- LuFe2Ge2 (I4/mmm): r2SCAN largest atomic moment 2.74 μB, magnetisation 0.76 T, size of the spin polarisation at Fermi level 4 %, lead of parallel spins over the best other order 38 meV per magnetic atom
- Cs2TlSb3O6 (C2): r2SCAN+rVV10 energy of formation -1.51 eV per atom
- YTiO3Cl (C2/m): r2SCAN volume 15.1 Å³ per atom
- Pb2SnIF5 (Cm): r2SCAN net moment 0.00 μB per atom